Calculated properties

Pb2Sr2S2TeSe [Pm, #6] by AM05 (remark: doubtful: it includes the strain energy of another functional's geometry) → alloy formation enthalpy from the R3m parent compounds SrPbSSe and SrPbSTe 11.81 meV per atom